Computed values

amorphous phase of InGaZnO₄ (3 K/ps quench), O atom (bonded to 1 In and 2 Ga at 1.90 to 2.11 Å), defect-free, melt-quenched sample 1
functional: r2SCAN meta-GGA
remark: such values missed their lab check; a learned potential made the glass
¹⁷O quadrupole coupling constant (C_Q): 4.05 MHz
η (EFG): 0.57

amorphous In-Ga-Zn oxide (In:Ga:Zn = 4:1:1), O atom (bonded to 1 In and 2 Ga; 3.38 Å from the defect) at interstitial H (charge -1; as a hydroxyl; nearest metals In at 2.6 Å, In at 2.6 Å, Zn at 2.7 Å, In at 2.8 Å and In at 2.8 Å)
functional: HSE06 on r2SCAN geometries
remark: such values missed their lab check; a learned potential made the glass; metals trap two of the electrons, and in HSE06 such forms are almost never as stable as charge +1
¹⁷O quadrupole coupling constant (C_Q): 5.33 MHz

amorphous In-Ga-Zn-O (In:Ga:Zn = 1:3:6), O atom (bonded to 1 Ga and 2 Zn at 1.83 to 1.96 Å), defect-free, melt-quenched sample 1
functional: LAK on r2SCAN geometries
remark: such values missed their lab check; a learned potential made the glass
¹⁷O quadrupole coupling constant (C_Q): 5.33 MHz

amorphous In-Ga-Zn-O (In:Ga:Zn = 4:2:3), O atom (bonded to 3 In and 1 Ga; 3.34 Å from the defect) at an O vacancy holding one H (charge +1; as H on metal; the missing O was bonded to 3 In and 1 Zn; nearest metals In at 2.1 Å, In at 2.3 Å, Zn at 2.4 Å, In at 2.7 Å and Zn at 3.1 Å)
functional: HSE06 on r2SCAN geometries
remark: such values missed their lab check; a learned potential made the glass
¹⁷O quadrupole coupling constant (C_Q): 3.40 MHz

amorphous In-Ga-Zn-O (In:Ga:Zn = 3:1:1), O atom (bonded to 3 In and 1 Ga; 2.52 Å from the defect) at interstitial H (charge +1; as a hydroxyl; nearest metals In at 2.5 Å, Ga at 2.6 Å, In at 2.7 Å, In at 2.7 Å and In at 2.8 Å)
functional: r2SCAN meta-GGA
remark: such values missed their lab check; a learned potential made the glass
¹⁷O quadrupole coupling constant (C_Q): -3.06 MHz
η (EFG): 0.41

amorphous In-Zn oxide (In:Zn = 2:1), O atom (bonded to 2 In and 2 Zn; 2.80 Å from the defect) at an O vacancy (charge 0; the missing O was bonded to 2 In and 2 Zn; nearest metals In at 1.7 Å, Zn at 2.2 Å, In at 2.4 Å, Zn at 2.6 Å and Zn at 3.3 Å)
functional: LAK on r2SCAN geometries
remark: such values missed their lab check; a learned potential made the glass
¹⁷O quadrupole coupling constant (C_Q): -2.38 MHz

amorphous In-Ga-Zn oxide (In:Ga:Zn = 1:3:2), O atom (bonded to 2 Ga and 1 Zn; 2.59 Å from the defect) at an O vacancy (charge +2; the missing O was bonded to 3 Ga; nearest metals Ga at 1.7 Å, Ga at 1.9 Å, Zn at 3.1 Å, Zn at 3.3 Å and Ga at 3.4 Å)
functional: r2SCAN meta-GGA
remark: such values missed their lab check; a learned potential made the glass; includes a lasting rearrangement of the glass
¹⁷O quadrupole coupling constant (C_Q): 5.74 MHz
η (EFG): 0.49

amorphous In-Ga-Zn-O (In:Ga:Zn = 1:1:2), O atom (bonded to 1 In, 1 Ga and 1 Zn; 2.72 Å from the defect) at an O vacancy holding two H (charge 0; as two H on metals; the missing O was bonded to 1 In, 1 Ga and 2 Zn; nearest metals In at 1.9 Å, Zn at 2.4 Å, Zn at 2.4 Å, Ga at 2.7 Å and Zn at 3.4 Å)
functional: r2SCAN meta-GGA
remark: such values missed their lab check; a learned potential made the glass; includes a lasting rearrangement of the glass; the sign means little, as η is near 1
¹⁷O quadrupole coupling constant (C_Q): 3.46 MHz
η (EFG): 0.95

amorphous In-Ga oxide (In:Ga = 3:1), O atom (bonded to 1 In and 2 Ga at 1.82 to 2.15 Å) (the higher in coupling of 2 such), defect-free, quenched sample 4
functional: r2SCAN meta-GGA
remark: such values missed their lab check; a learned potential made the glass
¹⁷O quadrupole coupling constant (C_Q): 5.81 MHz
η (EFG): 0.45

amorphous In-Ga-Zn-O (In:Ga:Zn = 3:1:2), O atom (bonded to 2 In, 1 Ga and 1 Zn at 1.93 to 2.47 Å), defect-free, melt-quenched sample 4
functional: HSE06 on r2SCAN geometries
remark: such values missed their lab check; a learned potential made the glass
¹⁷O quadrupole coupling constant (C_Q): 1.96 MHz

amorphous In-Ga-Zn-O (In:Ga:Zn = 10:1:1), O atom (bonded to 3 In at 2.06 to 2.18 Å), defect-free, melt-quenched sample 3
functional: r2SCAN meta-GGA
remark: such values missed their lab check; a learned potential made the glass; the sign means little, as η is near 1
¹⁷O quadrupole coupling constant (C_Q): 4.52 MHz
η (EFG): 0.93

amorphous In-Ga oxide (In:Ga = 2:1), O atom (bonded to 1 In and 2 Ga; 2.71 Å from the defect) at interstitial H (charge -1; as H on metal; nearest metals Ga at 1.8 Å, In at 1.8 Å, In at 2.9 Å, Ga at 3.0 Å and Ga at 3.3 Å)
functional: LAK on r2SCAN geometries
remark: such values missed their lab check; a learned potential made the glass; usually not the lowest form at this charge
¹⁷O quadrupole coupling constant (C_Q): 4.35 MHz

amorphous In2O3, O atom (bonded to 3 In; 3.24 Å from the defect) at an O vacancy holding two H (charge 0; as two H on metals; the missing O was bonded to 4 In; nearest metals In at 2.0 Å, In at 2.1 Å, In at 2.9 Å, In at 3.2 Å and In at 3.6 Å)
functional: LAK on r2SCAN geometries
remark: such values missed their lab check; a learned potential made the glass; the structure isn't a minimum in HSE06
¹⁷O quadrupole coupling constant (C_Q): 5.27 MHz

amorphous Ga-Zn-O with Ga:Zn = 2:1, O atom (bonded to 2 Ga and 2 Zn; 3.84 Å from the defect) at an O vacancy holding two H (charge +2; as one H on metal and a hydroxyl; the missing O was bonded to 3 Ga; nearest metals Ga at 1.6 Å, Ga at 2.0 Å, Ga at 2.3 Å, Zn at 3.1 Å and Ga at 3.2 Å)
functional: r2SCAN meta-GGA
remark: such values missed their lab check; a learned potential made the glass
¹⁷O quadrupole coupling constant (C_Q): -2.34 MHz
η (EFG): 0.83

amorphous In-Ga-Zn oxide (In:Ga:Zn = 1:1:4), O atom (neighbours Zn at 1.88 Å (which has 4 O), Zn at 1.92 Å (4 O), In at 2.27 Å (6 O), Zn at 2.47 Å (4 O); 2.57 Å from the defect) at an O vacancy holding one H (charge -1; as H on metal; the missing O was bonded to 4 Zn; nearest metals Zn at 1.1 Å, Zn at 1.6 Å, Zn at 2.2 Å, Zn at 3.2 Å and Zn at 3.3 Å)
functional: HSE06 on r2SCAN geometries
remark: such values missed their lab check; a learned potential made the glass; metals trap two of the electrons, and in HSE06 such forms are almost never as stable as charge +1; includes a lasting rearrangement of the glass
¹⁷O quadrupole coupling constant (C_Q): -1.09 MHz
η (EFG): 0.47

amorphous In-Ga-Zn-O (In:Ga:Zn = 1:2:1), O atom (bonded to 1 In, 2 Ga and 1 Zn; 2.84 Å from the defect) at interstitial H (charge -1; as H on metal; nearest metals Zn at 1.8 Å, In at 1.9 Å, Zn at 2.8 Å, Ga at 3.0 Å and Zn at 3.2 Å)
functional: HSE06 on r2SCAN geometries
remark: such values missed their lab check; a learned potential made the glass; usually not the lowest form at this charge; includes a lasting rearrangement of the glass; the sign means little, as η is near 1
¹⁷O quadrupole coupling constant (C_Q): -2.21 MHz

amorphous Ga-Zn oxide (Ga:Zn = 5:1), O atom (bonded to 3 Ga; 3.72 Å from the defect) at interstitial H (charge -1; as a hydroxyl; nearest metals Ga at 2.4 Å, Ga at 2.6 Å, Ga at 2.6 Å, Ga at 2.8 Å and Zn at 2.8 Å)
functional: LAK on r2SCAN geometries
remark: such values missed their lab check; a learned potential made the glass; it may ionize in a larger cell; metals trap two of the electrons, and in HSE06 such forms are almost never as stable as charge +1; includes a lasting rearrangement of the glass; the sign means little, as η is near 1
¹⁷O quadrupole coupling constant (C_Q): 4.18 MHz

amorphous Ga-Zn oxide (Ga:Zn = 1:5), O atom (bonded to 2 Ga and 1 Zn; 2.76 Å from the defect) at an O vacancy (charge 0; the missing O was bonded to 2 Ga and 1 Zn; nearest metals Ga at 1.4 Å, Ga at 1.6 Å, Zn at 1.7 Å, Zn at 3.3 Å and Zn at 3.4 Å)
functional: LAK on r2SCAN geometries
remark: such values missed their lab check; a learned potential made the glass
¹⁷O quadrupole coupling constant (C_Q): 4.71 MHz

amorphous In-Ga-O with In:Ga = 1:1, O atom (bonded to 2 In and 1 Ga; 2.49 Å from the defect) at an O vacancy holding one H (charge +1; as H on metal; the missing O was bonded to 2 In and 2 Ga; nearest metals In at 2.2 Å, Ga at 2.4 Å, Ga at 2.4 Å, In at 2.8 Å and Ga at 3.4 Å)
functional: r2SCAN meta-GGA
remark: such values missed their lab check; a learned potential made the glass
¹⁷O quadrupole coupling constant (C_Q): 5.33 MHz
η (EFG): 0.49

amorphous In-Ga-Zn-O (In:Ga:Zn = 2:3:1), O atom (bonded to 2 In, 1 Ga and 1 Zn at 1.86 to 2.25 Å), defect-free, melt-quenched sample 2
functional: r2SCAN meta-GGA
remark: such values missed their lab check; a learned potential made the glass
¹⁷O quadrupole coupling constant (C_Q): 3.17 MHz
η (EFG): 0.43

amorphous In-Ga-Zn-O (In:Ga:Zn = 2:2:1), O atom (bonded to 2 In and 1 Zn at 1.89 to 2.05 Å), defect-free, melt-quenched sample 2
functional: HSE06 on r2SCAN geometries
remark: such values missed their lab check; a learned potential made the glass
¹⁷O quadrupole coupling constant (C_Q): 5.07 MHz

amorphous In-Ga-Zn oxide (In:Ga:Zn = 2:1:1), O atom (bonded to 2 Ga and 1 Zn; 3.02 Å from the defect) at an O vacancy holding one H (charge -1; as H on metal; the missing O was bonded to 2 In and 2 Zn; nearest metals Zn at 1.5 Å, Zn at 2.1 Å, In at 2.5 Å, In at 2.5 Å and In at 2.9 Å)
functional: LAK on r2SCAN geometries
remark: such values missed their lab check; a learned potential made the glass; it may ionize in a larger cell; metals trap two of the electrons, and in HSE06 such forms are almost never as stable as charge +1; includes a lasting rearrangement of the glass
¹⁷O quadrupole coupling constant (C_Q): 2.55 MHz

amorphous In-Ga-Zn-O (In:Ga:Zn = 5:1:6), O atom (bonded to 2 In and 1 Zn; 2.70 Å from the defect) at interstitial H (charge +1; as a hydroxyl; nearest metals In at 2.6 Å, In at 2.6 Å, In at 2.7 Å, In at 2.8 Å and Zn at 3.5 Å)
functional: r2SCAN meta-GGA
remark: such values missed their lab check; a learned potential made the glass; includes a lasting rearrangement of the glass
¹⁷O quadrupole coupling constant (C_Q): 5.03 MHz
η (EFG): 0.67